Calculated properties

DFT-HSE06 run on Li₂Zn₂InGaP₄ in #156 finished: calculated band gap = 1.34 eV
DFT-HSE06 run on Mg₂SnS₂Cl₄ in #164 finished: calculated band gap = 2.49 eV
DFT-HSE06 run on orthorhombic zinc silicon nitride finished: calculated band gap = 4.85 eV
G0W0 with spin-orbit coupling run on Na4CaBi2 in I-42d finished: calculated band gap = 1.03 eV
r2SCANh run on TaON in Pca21 finished: calculated band gap = 2.85 eV; vs experiment: TaON (P21/c): band gap 2.5 eV
r2SCAN+rVV10 run on intermetallic Ba₄Zn₄Sn₁₉ in #217 finished: calculated band gap = 0.31 eV
DFT-HSE06 run on rubidium telluride Rb₂Te₂ in #55 finished: calculated band gap = 1.64 eV
DFT-HSE06 run on ZrSiSe in P4/nmm finished: calculated band gap = 0.00 eV